Computed values

According to r2SCAN ΔSCF on r2SCAN+rVV10 geometries, a surface In atom (bonded to 3 P, and to N of the adsorbate; 0.3 Å below the adsorbate-free surface's top heavy atom) beside intact adsorbed SiMe3(NHSiMe3) on clean (110)-oriented InP surface (coverage 0.68 per nm²) (remark: its lab check passed, but had no case like this; its calibration, in a metal, may not carry over) has an In 3d5/2 BE (vs. E$_{vac}$ of the adsorbate-free surface, one-point calibration to experiment) of 449.36 eV.